ScCuSi [P$\bar{6}$2m], (11$\bar{2}$1) surface; DFT (r2SCAN); E$_{surf}$: 1.61 J m-2
Al$_{2}$Zr$_{3}$P$_{8}$O$_{24}$F$_{10}$ [P$\bar{1}$], (001) surface; r2SCAN+rVV10; E$_{surf}$: 0.26 J m-2
Mg2NbN3 [R3c], (10-14) surface; DFT (r2SCAN); E$_{surf}$: 1.44 J m-2
WAlCN [P6$_{3}$mc], (10$\bar{1}$2) surface; DFT (r2SCAN) (remark: may be polar); E$_{surf}$: 2.98 J m-2